Simulation summary

Q: What does the study of adsorption in HSE06 (starting from r²SCAN's structures) give for a (111)-oriented surface of nickel aluminum silicide (Ni2AlSi3) in Pn-3m, No. 224?
A: The H adsorption energy (HSE06) is -0.25 eV.

Task: estimate the the study of adsorption in HSE06 (starting from r²SCAN's structures) result for the Al2BeSiAs4(010) surface in Pc, No. 7.
Answer: H adsorption energy (HSE06) 0.53 eV

Task: estimate the the study of adsorption in HSE06 (starting from r²SCAN's structures) result for the ZnCu3LiSi2S7(010) surface in Cc, No. 9 (slab: large) (remark: at this coverage).
Answer: H adsorption energy (HSE06) -0.07 eV

Q: What does the study of adsorption in HSE06 (starting from r²SCAN's structures) give for a (0001)-oriented surface of niobium aluminum carbide (Nb2Al2C) in P-3m1, No. 164?
A: The H adsorption energy (HSE06) is -0.38 eV.

Q: What does the study of adsorption in HSE06 (starting from r²SCAN's structures) give for the (001) surface of Sc2Hf3C2N3 in I4/mmm?
A: The H adsorption energy (HSE06) is 0.16 eV.

Task: estimate the the study of adsorption in HSE06 (starting from r²SCAN's structures) result for a (0001)-oriented surface of zinc niobium sulfide (ZnNb4S8) in P6_3mc, No. 186.
Answer: H adsorption energy (HSE06) -0.42 eV

Q: What does the study of adsorption in HSE06 (starting from r²SCAN's structures) give for a (0001)-oriented surface of copper sulfide (Cu11S9) in R3m, No. 160?
A: The H adsorption energy (HSE06) is 0.16 eV.

Q: What does the study of adsorption in HSE06 (starting from r²SCAN's structures) give for a (010)-oriented surface of barium titanium oxide (BaTiO3) in Amm2, No. 38?
A: The H adsorption energy (HSE06) is 0.09 eV.